Computed values

With r²SCAN+SOC, we obtain for AlGa3Se6 (space group Cm) a formation energy referenced to the I41md phases of Ga2Se3 and Al2Se3 of 1.497 meV per atom.